First-principles data

compound	space group	case	theory	remark	result
WPtCd	No. 129	+3% (001) biaxial strain, out-of-plane dimension fixed	LDA (VWN)	-	DOS near E$_{F}$ (about ±0.2 eV) 0.542 states/eV per atom
NbNi$_{3}$Al$_{4}$	No. 6	-	r2SCAN+rVV10	-	DOS near E$_{F}$ (about ±0.2 eV) 0.676 states/eV per atom
LaCu$_{2}$Ga$_{3}$	No. 191	-	HSE	-	DOS near E$_{F}$ (about ±0.2 eV) 0.247 states/eV per atom
MgZr$_{3}$C	No. 221	-	DFT-LDA	-	DOS near E$_{F}$ (about ±0.2 eV) 0.553 states/eV per atom; polycrystalline shear modulus in the Voigt-Reuss-Hill approximation 87.08 GPa; aggregate Young's modulus Y (VRH) 214.5 GPa; second-order elastic constant C$_{11}$ 283.0 GPa; second-order elastic constant C$_{12}$ 58.17 GPa; second-order elastic constant C$_{44}$ 73.33 GPa
B$_{2}$Al$_{2}$N$_{3}$As	No. 35	-	DFT-LDA	-	DOS near E$_{F}$ (about ±0.2 eV) 0.097 states/eV per atom
ScTa$_{5}$	No. 189	-	OFR2	-	DOS near E$_{F}$ (about ±0.2 eV) 1.195 states/eV per atom
IrSnTe$_{4}$	No. 12	-	r²SCAN	-	DOS near E$_{F}$ (about ±0.2 eV) 0.441 states/eV per atom
Cr$_{3}$N$_{2}$	No. 166	-	DFT-LDA	-	DOS near E$_{F}$ (about ±0.2 eV) 1.101 states/eV per atom; spin polarisation near the Fermi level 17.71 %; largest local magnetic moment (spin contribution) 1.995 μB
Ti$_{3}$TaAl$_{4}$	No. 5	-	GGA-PBEsol	doubtful: the average over energy may be far from the value at the Fermi level itself, and can even change the other way	DOS near E$_{F}$ (about ±0.2 eV) 0.762 states/eV per atom
Fe$_{2}$Pd$_{4}$CuPt	No. 65	-	r²SCAN	-	DOS near E$_{F}$ (about ±0.2 eV) 0.506 states/eV per atom; spin polarisation near the Fermi level -37.57 %; largest local magnetic moment (spin contribution) 3.543 μB
infinite-layer SrCuO2	P4/mmm	+3.6% uniaxial strain along [110]	AM05	-	DOS near E$_{F}$ (about ±0.2 eV) 0.188 states/eV per atom; ⟨v$_{F}$⟩ 6.542 10⁵ m/s
Fe$_{2}$O$_{5}$	No. 12	-	DFT-LDA	not the ground state	DOS near E$_{F}$ (about ±0.2 eV) 0.872 states/eV per atom; spin polarisation near the Fermi level -2.86 %; largest local magnetic moment (spin contribution) 0.466 μB